Calculated properties

* AgTiSnS4 (Imma, #74), ε_[001] = +2%, uniaxial: PBEsol calculated VBM–CBM gap 0.00 eV
* CrB-type YGe (Cmcm): HISS calculated VBM–CBM gap 0.00 eV [measured: band gap = 0 eV (metallic, no gap)]
* TaIr3Mg2 (P4/mmm), at 5 GPa: r2SCAN+rVV10 calculated VBM–CBM gap 0.00 eV
* Ag7AuCd2Sb (Cm, #8): PBEsol calculated VBM–CBM gap 0.00 eV
* TiPdCuIn (F-43m, #216): LAK calculated VBM–CBM gap 0.00 eV
* SiI3At (Pmn21), at 2 GPa: HSE06+D3 calculated VBM–CBM gap 2.66 eV
* NpBr3 (neptunium tribromide) (P6_3/m, #176), +2.4% (0001) biaxial strain, out-of-plane dimension fixed: HSE03 calculated VBM–CBM gap 3.08 eV
* TiNi3Au2 (Cmmm, #65), same cell size and shape as TiPd3Au2: HISS calculated VBM–CBM gap 0.00 eV
* Zn3GeS2Se2 (Cmmm, #65): PBEsol calculated VBM–CBM gap 0.00 eV
* Rh7Ag (Fm-3m): r2SCAN+rVV10 calculated VBM–CBM gap 0.00 eV
* Mg3Pd3P4 (P-43m, #215), same cell size and shape as Mg3Cu3P4: PBEsol calculated VBM–CBM gap 0.00 eV
* In2Ga3P5 (Cm, #8), ε_[010] = +1.2%, uniaxial: HSE06 calculated VBM–CBM gap 2.01 eV [measured: Ga0.6In0.4P (alloy, F-43m): band gap = 1.85 eV (approximate, 30-35 nm film made by In ion implantation into GaP(111) and annealing)]